NV⁻ in 3C-SiC with cap Sn+Sn and side C at (+2, +2, −2)% strain
functional: PBE (216 sites)
spin-Hamiltonian parameter D: 569.5 MHz
E: 273 MHz
isotropic ¹³C hyperfine coupling constant A<sub>iso</sub> at C1: 49.3 MHz